First-principles data

Crystal; Case; Functional; Remark; Cl-Cl interatomic distance at the saddle point, a bond the reaction breaks [Å]; Lower bound on ν‡, the imaginary frequency at the saddle point [cm^-1]
Si(100)-(2×1), with one H on each dimer atom; etch step Cl2(g) → Cl (held as an anion, near the surface but with no covalent bond to it) + Cl (on its neighbour Si), with the surface's Si-Si parted (the first reaction of Cl2 near the Si-Si back bond of (*Si)2(*SiH)SiCl), 1.18 nm² cell; r2SCAN+rVV10; a structure isn't fully relaxed; 2.78; 52